First-principles data

Task: estimate the r²SCAN result for La8P4Se3 in C2/m, No. 12.
Answer: ΘD (elastic) 282.1 K

Q: What does GGA-PBEsol give for Au2Pd6Zr in C2/m, No. 12?
A: The ΘD (elastic) is 301.5 K.

Q: What does AM05 give for Zn2HgSSe2 in I-4m2, No. 119?
A: The ΘD (elastic) is 208.0 K.

Q: What does GGA-PBEsol give for TaYN2 in Pnma, No. 62?
A: The ΘD (elastic) is 547.0 K.